PBE+U run on Mn5Re2O12 (C2/m, #12) finished: largest on-site spin moment = 4.540 μ_B
DFT (PBE) run on Fe6Co6PtNi (P4mm, #99), at 4 GPa finished: electronic density of states near the Fermi level (within about 0.4 eV) = 0.853 states/eV per atom, spin polarization near the Fermi level = -58.91 %, largest on-site spin moment = 2.776 μ_B
DFT (PBE) run on Ni3Au2Cd3 (Pmmm, #47), (001) biaxial strain, ε_∥ = +1.6%, ε_⊥ = 0 finished: strain energy E_s = 6.171 meV/atom, mean in-plane stress (negative in compression) = 3.698 GPa
SevenNet-l3i5 (machine-learned potential) run on SnFCl (P4/nmm), on the lattice of PbFCl (remark: without LO-TO splitting) finished: maximum zone-center phonon frequency (no LO-TO splitting) = 225 cm^-1